Q: What does r²SCAN+rVV10 give for the Pb$_{W}$ defect in orthorhombic Ba$_{2}$WO$_{5}$ in No. 62 (1/4 substitution) (remark: doubtful: it includes the strain energy of another functional's geometry)?
A: The energy of substitution is 9.05 eV.

Task: estimate the SOGGA result for the Sb$_{Se}$ defect in tetragonal NpOSe in No. 129 (1/8 substitution) (remark: doubtful: it includes the strain energy of another functional's geometry).
Answer: energy of substitution 2.15 eV

Task: estimate the r2SCAN result for the Li$_{Zn}$ defect (6-fold site) in hexagonal YNiZn$_{4}$ in No. 187 (1/24 substitution).
Answer: energy of substitution 0.31 eV

Task: estimate the PBEsol result for the Sb$_{Te}$ defect in a sheet of Pt$_{3}$TeSe$_{5}$ (1/4 substitution).
Answer: energy of substitution 0.90 eV

Task: estimate the HSE06 result for the Cd$_{Ga}$ defect (2-fold site) in hexagonal SrNi$_{2}$Ga$_{9}$ in No. 191 (1/18 substitution) (remark: doubtful: the cell's symmetry or starting geometry may have kept it from a lower structure).
Answer: energy of substitution 0.58 eV

Task: estimate the LDA result for Ge substituting for Nb in KNbO3 in Amm2 (1 in 8) (remark: doubtful: it includes the strain energy of another functional's geometry).
Answer: energy of substitution 6.32 eV

Q: What does PBEsol give for the Mn$_{Ta}$ defect in cubic Laves phase TaCr$_{2}$ (1/8 substitution)?
A: The energy of substitution is 1.14 eV.

Q: What does HSE06 give for the Ti$_{Zr}$ defect (site 2 of 2) in rhombohedral LaZr$_{4}$Se$_{8}$ in No. 166 (1/16 substitution) (remark: doubtful: it includes the strain energy of another functional's geometry)?
A: The energy of substitution is 0.85 eV.

Task: estimate the PET-OMat-S (machine-learned potential) result for Ni substituting for Cu (next to 3 Al, 3 Co, 1 Cu and 4 Hf) in Hf2CoCu3Al2 in P3m1 (1 in 12).
Answer: energy of substitution -0.69 eV

Task: estimate the rev-vdW-DF2 result for K substituting for Ba (site 2 of 2) in Ba3ScZr2O9 in P-3m1 (1 in 6) (remark: doubtful: it includes the strain energy of another functional's geometry).
Answer: energy of substitution 4.46 eV

Q: What does PBEsol give for Si substituting for C (site 2 of 2) in Hf5C3Sn2 in C2/m (1 in 9)?
A: The energy of substitution is 2.62 eV.

Task: estimate the GAM result for the Ni$_{Fe}$ defect in tetragonal ScFeC$_{2}$ in No. 129 (1/8 substitution) (remark: doubtful: it includes the strain energy of another functional's geometry).
Answer: energy of substitution -0.54 eV

Q: What does rev-vdW-DF2 give for the Cl$_{Se}$ defect in trigonal ordered WS$_{1.5}$Se$_{0.5}$ in No. 156 (1/4 substitution)?
A: The energy of substitution is 0.78 eV.

Task: estimate the PET-OMat-S (machine-learned potential) result for the Sr$_{Ba}$ defect (10-fold site) in orthorhombic Ba$_{2}$CdS$_{3}$ in No. 62 (1/16 substitution).
Answer: energy of substitution 0.19 eV

Task: estimate the HSE06 result for the O$_{P}$ defect (site 1 of 3) in rhombohedral AlB$_{4}$P$_{3}$As$_{2}$ in No. 160 (1/12 substitution) (remark: doubtful: it includes the strain energy of another functional's geometry).
Answer: energy of substitution 0.14 eV

Task: estimate the PBEsol result for the Zr$_{Y}$ defect (site 1 of 2) in monoclinic Y$_{6}$PAs$_{5}$ in No. 12 (1/18 substitution).
Answer: energy of substitution 0.74 eV

Task: estimate the MACE-MPA-0 (machine-learned potential) result for the Bi$_{Sb}$ defect in cubic RhZnSb in No. 216 (1/8 substitution).
Answer: energy of substitution 0.47 eV

Q: What does HSE06 give for a silicon substitutional on carbon in YMn2Al2C in No. 123 (1 in 4) (remark: doubtful)?
A: The energy of substitution is -2.60 eV.

Q: What does MACE-MPA-0 (machine-learned potential) give for the Hg$_{Zn}$ defect (next to 2 Au, 6 Mg and 2 Zn) in monoclinic Mg$_{3}$Au$_{2}$Zn$_{4}$ in No. 12 (1/16 substitution)?
A: The energy of substitution is 0.06 eV.

Task: estimate the LDA result for As substituting for S (site 1 of 5) in HgZn6S5Se2 in Cm (1 in 15) (remark: doubtful: it includes the strain energy of another functional's geometry).
Answer: energy of substitution 2.48 eV

Task: estimate the PBEsol result for Pt substituting for Ni (next to 2 Co, 8 Fe and 2 Ni) in Fe4CoNi3 in I4/mmm (1 in 12).
Answer: energy of substitution -0.22 eV

Task: estimate the rev-vdW-DF2 result for the Sn$_{Ga}$ defect (site 1 of 3) in orthorhombic La$_{2}$Pt$_{3}$InGa$_{4}$ in No. 21 (1/12 substitution) (remark: doubtful: it includes the strain energy of another functional's geometry).
Answer: energy of substitution 0.60 eV

Q: What does HSE06 give for the Pd$_{Cu}$ defect (next to 4 Al and 8 Cu) in tetragonal Cu$_{5}$Al$_{4}$ in No. 139 (1/15 substitution)?
A: The energy of substitution is -1.66 eV.

Task: estimate the MACE-MPA-0 (machine-learned potential) result for the Cr$_{Nb}$ defect (12-fold site) in tetragonal Nb$_{5}$As$_{4}$ in No. 87 (1/15 substitution).
Answer: energy of substitution 1.17 eV

Q: What does SOGGA give for the Au$_{Rh}$ defect in rhombohedral Zr$_{4}$RhCu$_{3}$ in No. 166 (1/4 substitution) (remark: doubtful: it includes the strain energy of another functional's geometry)?
A: The energy of substitution is 0.74 eV.

Q: What does HSE06 give for the Mg$_{Al}$ defect (site 3 of 3) in monoclinic In$_{2}$Ga$_{2}$Al$_{3}$As$_{7}$ in No. 8 (1/9 substitution) (remark: doubtful: it includes the strain energy of another functional's geometry)?
A: The energy of substitution is 0.91 eV.

Task: estimate the r2SCAN result for the Au$_{Pt}$ defect in rhombohedral SrMg$_{2}$Pt in No. 160 (1/8 substitution).
Answer: energy of substitution 0.58 eV

Task: estimate the PBEsol result for the Ru$_{Cu}$ defect in infinite-layer CaCuO$_{2}$ (1/8 substitution).
Answer: energy of substitution 0.74 eV

Q: What does mBEEF give for Zn substituting for Cu in Cu2HgSnTe4 in I-42m (1 in 8) (remark: doubtful: it includes the strain energy of another functional's geometry)?
A: The energy of substitution is -0.16 eV.

Task: estimate the r2SCAN result for the Pb$_{Ge}$ defect in tetragonal Au$_{3}$Cu$_{2}$Ge in No. 123 (1/4 substitution).
Answer: energy of substitution -0.21 eV

Task: estimate the PET-OMAD-S (machine-learned potential) result for the Hf$_{Ca}$ defect in tetragonal CaRh$_{2}$Ge$_{2}$ in No. 139 (1/5 substitution).
Answer: energy of substitution 1.22 eV

Q: What does HSE06 give for the Bi$_{Sn}$ defect in cubic Ba$_{2}$ZrSnO$_{6}$ in No. 225 (1/4 substitution) (remark: doubtful: it includes the strain energy of another functional's geometry)?
A: The energy of substitution is 3.79 eV.